Computed values

When Si on C's site near the interface of nitrided SiO2 on the polar faces of 4H-SiC (0.4 Å into the 4H-SiC from interface 2, the C face, (000-1), of 4H-SiC against nitrided SiO2, at a site bonded to 1 O + 3 Si) is calculated with HISS (remark: one site in one model; includes a wider rearrangement of the stack; not converged with the cell's size; the same calculation in HSE06 missed its lab check), the +2/+1 trap level above the valence band edge of 4H-SiC is 0.04 eV.